DFT results

tetragonal AgAl5 (#123) by PBEsol → ρλ along the c-axis 10.30 10⁻¹⁶ Ω m²
Cd2Zr2Zn (I4/mmm) by r2SCAN → ρλ along the c-axis 43.46 10⁻¹⁶ Ω m²
BaCu2Ga2 (I4/mmm) by PBEsol → ρλ along the c-axis 17.14 10⁻¹⁶ Ω m²
tetragonal SrYRu2Ge2 (#99), on the lattice of SrCaRu2Ge2 by r2SCAN → ρλ along the c-axis 29.55 10⁻¹⁶ Ω m²
tetragonal LaRu2GeP (#107) by r2SCAN → ρλ along the c-axis 10.46 10⁻¹⁶ Ω m²
tetragonal Hf2PtH2 (#139) by r2SCAN → ρλ along the c-axis 9.381 10⁻¹⁶ Ω m²
tetragonal YPd2B2C (#139) by r2SCAN → ρλ along the c-axis 10.32 10⁻¹⁶ Ω m²
tetragonal TaNi2Si2 (#139) by r2SCAN → ρλ along the c-axis 11.90 10⁻¹⁶ Ω m²
hexagonal Y5Mg (#187) by r2SCAN → ρλ along the c-axis 21.44 10⁻¹⁶ Ω m²
tetragonal Ti2TaNbGe2 (#115) by PBEsol → ρλ along the c-axis 21.30 10⁻¹⁶ Ω m²
tetragonal SrMgPtGe2 (#119) by r2SCAN → ρλ along the c-axis 23.87 10⁻¹⁶ Ω m²
LaCo2B2 (I4/mmm) by SG4 → ρλ along the c-axis 10.74 10⁻¹⁶ Ω m²
tetragonal V3Mo2Rh (#123), on the lattice of Ta3Mo2Rh by r2SCAN → ρλ along the c-axis 22.58 10⁻¹⁶ Ω m²
trigonal Lu3As2S (#164) by r2SCAN → ρλ along the c-axis 23.60 10⁻¹⁶ Ω m²
tetragonal Mg2AuAg (#123) by LDA → ρλ along the c-axis 9.310 10⁻¹⁶ Ω m²
trigonal BaLuCu2Ge2 (#164) by r2SCAN → ρλ along the c-axis 30.18 10⁻¹⁶ Ω m²
trigonal In2AlAs3 (#164) by PBEsol → ρλ along the c-axis 10.17 10⁻¹⁶ Ω m², VRH Poisson's ratio 0.345, longitudinal wave speed cL in a polycrystal 4.198 km s⁻¹, shear sound speed (polycrystalline) 2.043 km s⁻¹, Debye characteristic temperature from elastic data 247.5 K
trigonal BaLaAu2Zn2 (#164) by r2SCAN → ρλ along the c-axis 37.71 10⁻¹⁶ Ω m²
tetragonal CaZn2GaSi (#119), on the lattice of CaZn2AlSi by PBEsol → ρλ along the c-axis 96.73 10⁻¹⁶ Ω m²
tetragonal SrCa3Li2 (#99), on the lattice of SrCa3Zn2 by r2SCAN → ρλ along the c-axis 17.33 10⁻¹⁶ Ω m²
tetragonal LaRu2Ga2 (#139) by PBEsol → ρλ along the c-axis 12.23 10⁻¹⁶ Ω m²
trigonal TiCo2ZnGe2 (#164), on the lattice of ScCo2ZnGe2 by r2SCAN → ρλ along the c-axis 13.74 10⁻¹⁶ Ω m²
tetragonal Ni2As (#129), on the lattice of Cu2As by r2SCAN → ρλ along the c-axis 10.53 10⁻¹⁶ Ω m²
tetragonal Y2NiMg (#123), on the lattice of Y2NiZn by PBEsol → ρλ along the c-axis 17.93 10⁻¹⁶ Ω m²